r2SCAN gives Y6Rh4Zn5Au (space group Amm2) (remark: doubtful) a ΔE_mix vs. P-62m Y3Rh2Au3 and P-62m Y3Rh2Zn3 of -4.133 meV atom⁻¹.